* Al₅CuMoW (#123): EAM (force field) mean atomic volume 16.2 Å³/atom